First-principles data

Co2AlSi2 (P-3m1), Ir substitutional on Co, 1-in-18 replacement / HSE (remark: doubtful: it includes the strain energy of another functional's geometry) / substitution energy -0.64 eV
Ti4GeSi(101) surface (P4/mcc), film thickness 3.9 Å / r²SCAN+SOC (remark: doubtful: it includes the strain energy of another functional's geometry) / surface energy 2.07 J/m2
Zn4P6N12Se (I-43m), neutral Se-on-P antisite, 46-atom simulation cell, with respect to the elemental phases / r²SCAN+D3(BJ)-ATM / formation energy 7.96 eV
Ti3TaCoAl5 (P4mm) / EAM (force field) (remark: doubtful: it relaxed to a cell whose proportions differ from the given one's by over 8%) / lowest optical phonon at the zone centre (negative if imaginary) 32.58 cm⁻¹
Nb2CN (P3m1), neutral C vacancy (site 2 of 2), 32-atom simulation cell, with respect to the elemental phases / GGA-PBEsol / formation energy 1.18 eV
Zr7C3N4 (Cm) / HISS / density of states within about 0.4 eV of the Fermi level 0.175 states/eV per atom
Co3In2O8(110) surface (C2/m), film thickness 4.9 Å / r²SCAN / calculated band gap 0.31 eV
MgCd2Cu (Fmmm) / MS0 / density of states within about 0.4 eV of the Fermi level 0.265 states/eV per atom
Hf4O5 (I4/m) / GGA-PBEsol / volume 11.5 Å³/atom
InAl2N3(010) surface (Imm2), film thickness 14.6 Å / HISS / ionization potential 6.98 eV
Bi2Sb4SeTe8 (Cm), 2D form, 1L / r²SCAN+D3(BJ) / cleavage energy 0.32 J/m2
K3AuSe2 (R-3c), neutral Se-on-Au antisite, 24-atom cell / r²SCAN0 / net spin moment of the cell 1 μB
Sc5SiSe4, (100)-oriented film, approximately 9 Å thick, {310} in cubic notation, with tellurium replacing the outermost selenium / HSE12s / density of states within about 0.2 eV of the Fermi level 0.386 states/eV per atom
SrPt2Zn4 (P42/mnm), (001) surface, 10.3 Å film / HISS (remark: doubtful) / work function 3.77 eV
La6RhZn2 (P-62m) / r²SCAN / density of states within about 0.4 eV of the Fermi level 1.198 states/eV per atom
Nb2Mo2CN3 (P2/m), P substitutional on N (site 2 of 3), 1-in-12 replacement / GGA-PBEsol / substitution energy 3.53 eV
UNi4Zn (F-43m), neutral U vacancy, 24-atom simulation cell, with respect to the elemental phases / MACE-MPA-0 (machine-learned potential) / formation energy 2.43 eV
Fe2Ga2S5 (P-3m1) / HSE (remark: not the ground state; doubtful: it includes the strain energy of another functional's geometry) / formation energy -0.75 eV/atom
La2Te5 (Cmcm), neutral Te vacancy (site 2 of 5), supercell size: 28 atoms, chemical potential limit: La-rich / rVV10 / formation energy 1.36 eV
SrCuSeF (P4/nmm), (100) surface, 6.0 Å film / N12-SX / electron affinity 1.95 eV
Ba5V5O14 (P-3m1), Hf substitutional on vanadium (site 2 of 3), 1-in-5 replacement / AM05 / density of states within about 0.4 eV of the Fermi level 0.356 states/eV per atom / spin polarisation near the Fermi level 57.71 % / net spin moment of the cell 3.999 μB / largest spin moment on one atom 1.574 μB
ScS3 (P2_1/m) / r²SCAN+D3(BJ) / volume 17.3 Å³/atom
Sc6AlN7 (I4/mmm) / GGA-PBEsol / elastic constant C33 423.6 GPa / elastic constant C44 174.6 GPa / Poisson's ratio (Hill average) 0.192
VCr7C4O4 (Cm) / GGA-PBEsol (remark: doubtful) / formation energy -0.76 eV/atom